Simulation summary

Rh2Zn3 (P4/m) by r²SCAN -> mean Bader atomic volume of rhodium 16.6 Å³, mean Bader atomic volume of zinc 11.4 Å³
VTiB (Cmcm) by r²SCAN -> mean Bader atomic volume of titanium 9.6 Å³, mean Bader atomic volume of vanadium 15.3 Å³, mean Bader atomic volume of boron 10.7 Å³
C$_{15}$H$_{11}$BrO$_{3}$S (P$\bar{1}$) by r2SCAN+rVV10 -> mean Bader atomic volume of carbon 10.5 Å³, mean Bader atomic volume of hydrogen 6.5 Å³, mean Bader atomic volume of oxygen 16.8 Å³, mean Bader atomic volume of sulfur 6.7 Å³, mean Bader atomic volume of bromine 32.7 Å³
Al$_{4}$Rh$_{5}$V (P4/mmm) by r²SCAN -> mean Bader atomic volume of vanadium 10.3 Å³, mean Bader atomic volume of rhodium 20.7 Å³, mean Bader atomic volume of aluminum 4.9 Å³